Calculated properties

With r2SCAN with a full core hole, we obtain for the O atom (of those within 4 Å) whose 1s level changes most at an O vacancy (charge 0) in amorphous indium-zinc oxide (5:1 In:Zn) (remark: such values missed their lab check; a learned potential made the glass; most sites may ionize in a larger cell; some sites aren't minima in HSE06; some sites include a lasting rearrangement of the glass) a shift of the onset of the O K-edge absorption (relative to the same atom without the defect, highest of 21 sites) of 0.06 eV, a scatter (1σ) of the shift of the onset of the O K-edge absorption (over 21 sites) of 0.15 eV, a shift of the onset of the O K-edge absorption (relative to the same atom without the defect, mean over the 3 sites where it's bonded to 2 In and 2 Zn) of -0.12 eV, a shift of the onset of the O K-edge absorption (relative to the same atom without the defect, mean over the 4 sites where it's bonded to 3 In) of -0.25 eV, a shift of the onset of the O K-edge absorption (relative to the same atom without the defect, mean over the 8 sites where it's bonded to 3 In and 1 Zn) of -0.19 eV and a shift of the onset of the O K-edge absorption (relative to the same atom without the defect, mean over the 4 sites where it's bonded to 4 In) of -0.32 eV.
Calculations on Se on C's site in C [Fd-3m] (net spin 0 μB at charge +2 and 1 μB at charge +1) with DD-r2SCAN yield a transition level above valence band (+2/+1) of 3.02 eV and a transition level below conduction band (+2/+1) of 2.56 eV.
With HSE06, we obtain for the hafnium-vacancy pair (HfAl–VN) in AlN (total magnetic moment 2 μB for q = 0 and 1 μB for q = -1) a transition level above valence band (0/-1) of 4.28 eV and a transition level below conduction band (0/-1) of 1.32 eV.
With ωB97M-V/C-PCM//B3LYP-D4, we obtain for the scission by HF(aq) with H3PO4(aq) of the Si–N bond in the Si(NHSiH3)(OH)2-NHSiH3 cluster model of SiN_x (extra explicit H2O: 3, etchant: 1 mol/L, preassociated, mechanism: associative, path: alternative to lowest found) (remark: this method missed its lab check; ωB97M-V's Si-N barriers are far below those from measured etch rates) a Gibbs energy barrier at 25 °C (largest rise from the reactants or any minimum reached first) of 44.9 kJ/mol.
With transition-state theory on r2SCAN+rVV10, we obtain for the reaction O-H* + O-Zr(OH)3* → (O)2Zr(OH)2* + H2O (condensation; following O-H* + ZrCl4 → O-ZrCl3* + HCl and then O-ZrCl3* + H2O → O-ZrCl2(OH)* + HCl and then O-ZrCl2(OH)* + H2O → O-ZrCl(OH)2* + HCl and then O-ZrCl(OH)2* + H2O → O-Zr(OH)3* + HCl; the grafted Zr is bonded to one O and two OH of the surface) on α-Al2O3(0001) bearing 15.3 bridging OH per nm² (hydroxylated) (in-plane supercell area of 1.37 nm²) (remark: not checked against measurements; the products lie above the transition state) a log10 of the rate constant of crossing the barrier in s⁻¹ (100 °C) of 5.9, a log10 of the rate constant of crossing the barrier in s⁻¹ (200 °C) of 7.4, a log10 of the rate constant of crossing the barrier in s⁻¹ (300 °C) of 8.5 and a log10 of the rate constant of crossing the barrier in s⁻¹ (400 °C) of 9.2.
With r²SCAN, we obtain for an O atom (bonded to 3 In and 1 Ga; 2.97 Å from the defect) at an O vacancy (charge +2; the missing O was bonded to 2 In and 1 Ga; nearest metals Ga at 2.0 Å, In at 2.0 Å, In at 2.5 Å, In at 3.4 Å and In at 3.4 Å) in amorphous indium-gallium oxide (2:1 In:Ga) (remark: such values missed their lab check; a learned potential made the glass) a quadrupole coupling C_Q of ¹⁷O of 2.52 MHz and a field-gradient asymmetry η of 0.23.
With ωB97M-V/SMD//B3LYP-D4 with no outer waters, we obtain for the aqueous conversion of [Zn(C6H15NO3)(H2O)2]²⁺ (distorted octahedral, singlet, ligand bound by 3 alcohol OH and 1 amine N, protonated at coordinated alcohol O ×3) to [Zn(C6H15NO3)(H2O)]²⁺ (trigonal bipyramidal, singlet, ligand bound by 3 alcohol OH and 1 amine N, protonated at coordinated alcohol O ×3) (balanced by liquid water; ligand, in any protonation state: triethanolamine) (remark: not checked against measurements) a standard Gibbs energy change at 25 °C of 6.6 kJ/mol.
Calculations on a Ga atom (bonded to 3 N at 1.98 to 2.10 Å and 1 Ga at 2.67 Å; 1.8 Å from the defect's centre; 1.7 Å into the Al0.25Ga0.75N from the interface at the Ga face (0001) of GaN) at an N vacancy (charge -1; 1.0 Å into the Al0.25Ga0.75N from the interface at the Ga face (0001) of GaN) in a stack of fully strained Al0.25Ga0.75N epilayer on GaN(0001) with r2SCAN ΔSCF on HSE06 geometries (remark: atoms' shifts narrowly missed their lab check; one small model of the interface; the alloy is an ordered stand-in) yield a core-level Ga 2p binding-energy shift (relative to the same atom without the defect) of -0.85 eV.
Calculations on a C atom (in C8H20N2OTa; bonded to N and 3 C) of the adsorbed product of the step O-Ta(NtBu)(NEt2)2* + H2O → O-Ta(NtBu)(NEt2)(OH)* + HNEt2 (earlier: Ta(NtBu)(NEt2)3 binds at O-H and loses NEt2 as HNEt2) on hydroxylated monoclinic HfO2(-111), with 2.3 terminal OH and 2.3 bridging OH per nm² (coverage 0.76 per nm²) with HSE06 ΔSCF on r2SCAN+rVV10 geometries (remark: not checked against measurements; the product may have lower forms) yield a core-level C 1s binding-energy shift (relative to C bonded to N and 3 C in gaseous Ta(NtBu)(NEt2)3) of -0.15 eV.
Calculations on interstitial H in amorphous In-Si oxide (In:Si = 14:1) (Fermi level at the conduction band minimum, against ½H2) with DD-PBE0 (remark: a learned potential made the glass; not checked against measurements) yield a standard deviation over samples of the formation energy at the most stable site (charge +1) of 0.14 eV and a standard deviation over samples of the formation energy at the most stable site (charge -1, counting only the hydride at -1) of 0.32 eV.
Calculations on B on Si's site next to C on Si's site in 3C-SiC [F-43m] (3C polytype, charge 0, Cs symmetry) with HSE06 at r2SCAN's lattice yield a bond length C-C (the shortest at the defect) of 1.576 Å and a mean distance from B to 3 C neighbours (for the defect's B) of 1.645 Å.
With r2SCAN+rVV10, we obtain for Ru/Au(111) (single adatom, 1.5% biaxial compression) (remark: this method missed its lab check on metal adatoms) an adsorption energy from the free atom (negative if bound) of -3.134 eV.
With DD-r2SCAN, we obtain for the germanium-hafnium pair (GeSi–HfSi) in β-Si3N4 (total magnetic moment 0 μB for q = 0 and 1 μB for q = -1) (remark: one charge is never the lowest (negative U); the pair isn't bound at some charges; such barriers missed their lab check, and real ones can be far lower) a classical capture barrier from the configuration-coordinate curves (electron capture at charge 0) of 0.26 eV and a Marcus capture barrier (electron capture at charge 0) of 0.10 eV.
Calculations on the gas-phase protolysis HfH3I + H2 → HfH4 + HI with ωB97X-D3(BJ) yield a reaction entropy at 298 K and 1 bar of 8.9 J/(mol K) and a zero-point contribution to the reaction enthalpy of -0.3 kJ/mol.
With DD-PBE0 on HSE06 geometries, we obtain for an oxygen divacancy (VO–VO) in zircon-type ZrSiO4 (charge -3, spin 1/2, about C1 symmetry, nucleus: Zr with 6 O at 2.20 to 2.68 Å and 1 Zr at 3.09 Å, with the most spin) (remark: not checked against measurements) a quadrupole coupling eQVzz/h of ⁹¹Zr of 24.6 MHz.
With PBEsol on r2SCAN geometries, we obtain for one impact of a neutral 50 eV Ar atom on clean Mo(110) (θi = 0° from the normal, aim point 0.1 Å off the topmost Mo, impact parameter b = 0.10 Å (top Mo) and 1.47 Å (Mo, 2.1 Å deep), T_slab = 0 K, at peak projectile force F_max) (remark: not checked against measurements; one trajectory, not a mean) a potential energy (relative to the slab at rest and the projectile far away) of 35.00 eV.
With LDA, we obtain for wurtzite AlN with Be on 12.5% of the cation sites and Hf on 12.5% of the cation sites (stress-free, one quasi-random Al36Be6Hf6N48 cell, uniform polarization reversal through the layered hexagonal structure) (remark: the same calculation in r2SCAN+rVV10 missed its lab check; real films switch at far lower fields) an intrinsic coercive field from the path's steepest slope (forward) of 16.8 MV/cm and an intrinsic coercive field from the path's steepest slope (backward) of 17.0 MV/cm.
With r2SCAN+rVV10, we obtain for antipolar orthorhombic (Pbca) Hf0.5Zr0.5O2 with Al on 6.25% of the cation sites, Gd on 6.25% of the cation sites and compensating vacancies on 3.12% of the O sites (stress-free, one quasi-random Hf14Zr14Al2Gd2O62 cell) an effective coordination number of Al of 5.5, a mean bond length of Al of 1.932 Å, an effective coordination number of Hf of 6.7, a mean bond length of Hf of 2.126 Å, an effective coordination number of Zr of 6.5 and a mean bond length of Zr of 2.137 Å.
With r²SCAN, we obtain for a Ga atom (with a share of the trapped electrons; neighbours O at 1.88, 1.95 and 2.03 Å; nearest metal Zn at 2.51 Å; 1.62 Å from the defect) at an O vacancy with one H 2.1 Å away (charge -1; as H on metal; the missing O was bonded to 1 Ga and 2 Zn; the metals nearest to the vacant site are Zn at 1.4 Å, Ga at 1.6 Å, Zn at 2.8 Å, Zn at 3.4 Å and Zn at 3.6 Å) in InGaZnO4 in the amorphous phase (remark: such values missed their lab check; a learned potential made the glass; metals trap two of the electrons, and in HSE06 such forms are almost never as stable as charge +1) a quadrupole coupling C_Q of ⁷¹Ga of -32.3 MHz and a field-gradient asymmetry η of 0.44.
With HISS, we obtain for a near-interfacial silicon vacancy in a SiO2/Si0.75Ge0.25 heterostructure ((110) orientation, Si0.75Ge0.25 strained in plane to match silicon) (8.7 Å deep in Si0.75Ge0.25, measured from interface 1, 4-fold coordinated by Si) (remark: one site in one model; a nearby site is lower; a lower state of another sort isn't counted; not converged with the cell's size; the same calculation in HSE06 missed its lab check) a transition level above valence band of Si0.75Ge0.25 (+1/0) of 0.00 eV.
Calculations on a V_O carrying 2 extra H atoms near the amorphous Al2O3/orthorhombic Hf0.5Zr0.5O2(100) interface (a-Al2O3 side of interface 1, d = 0.7 Å) with r²SCAN (remark: one site in one model; not checked against measurements) yield a binding energy (positive if bound) relative to 2 separate atoms of interstitial H 5.4 Å into the amorphous Al2O3 (Fermi level at the CBM of orthorhombic Hf0.5Zr0.5O2) of 1.54 eV.
Calculations on the reaction Si-O + HBr → Si-Br + H-O of one molecule with one Si-O bond in B/P co-doped amorphous silica (3 B and 2 P per 14 Si, Si28B6P4O75 supercell) (lowest among the bonds of this kind examined) with rev-vdW-DF2 on r2SCAN+rVV10 geometries (remark: the same calculation in r2SCAN+rVV10 missed its lab check on reaction energies; the glass is a bond-switching model) yield a reaction energy (from the free gas and the empty glass, negative if favourable) of -0.04 eV.
Calculations on a zinc-for-yttrium substitution (ZnY) in cubic Y2O3 [Ia-3] (charge +2, spin 3/2, on the Y site with 6 O at a mean 2.28 Å, about C3 symmetry, nucleus: O with 4 Y at 2.26 to 2.31 Å, 2.82 Å from the atom with the most spin, mean of 3 alike) with HSE06 (remark: a lower, rearranged state exists; the ground state is unsure) yield a principal ¹⁷O hyperfine value (smallest in size) of 0.53 MHz, a principal ¹⁷O hyperfine value (middle in size) of 0.63 MHz, a principal ¹⁷O hyperfine value (largest in size) of -4.45 MHz and a core-polarization part of the isotropic ¹⁷O hyperfine coupling of 1.38 MHz.
Calculations on a Ga atom (bonded to 4 O; 2.06 Å from the defect) at an O vacancy (charge +2; the missing O was bonded to 1 In and 2 Ga; nearest metals Ga at 2.1 Å, In at 2.3 Å, Ga at 3.1 Å, Ga at 3.5 Å and In at 3.6 Å) in amorphous indium-gallium oxide (1:5 In:Ga) with LAK on r2SCAN geometries (remark: such values missed their lab check; a learned potential made the glass; the sign means little, as η is near 1) yield a quadrupole coupling C_Q of ⁷¹Ga of -23.3 MHz.